First-principles data

- CaTiGe2O7 [C2], P substituting for O (site 2 of 4), 1 in 21: DFT (r2SCAN) substitution energy 6.10 eV
- NiAl6(0001) surface [No. 148], 11.2-Å-thick slab: r²SCAN+rVV10 surface energy 1.07 J/m2
- HfVSnS6 [No. 8], ultrathin sheet, 2L: r²SCAN+D3(BJ) magnetic moment 0.11 μB/atom
- ScRuPtSn [I-4m2], (100) surface, 6.4 Å film: HISS work function 4.08 eV
- Ga3BAs4 [No. 1], neutral As-on-Ga antisite defect (site 2 of 3), 32-atom supercell, elemental reference states: DFT-LDA (remark: doubtful: it includes the strain energy of another functional's geometry) formation energy 2.13 eV
- VRh5(010) surface [No. 65], 5.6-Å-thick slab: hybrid DFT (HSE06) (remark: doubtful: it includes the strain energy of another functional's geometry) surface energy 2.28 J/m2
- Zn4SnGeO8 [No. 12], neutral Ge-on-Zn antisite defect (4-fold site), 28-atom supercell, elemental reference states: DFT-LDA (remark: doubtful: it includes the strain energy of another functional's geometry) formation energy 2.08 eV
- InGaS2 [No. 8], ultrathin sheet, 2L: PET-OMat-S+D3(BJ) (machine-learned potential) cleavage energy 0.46 J/m2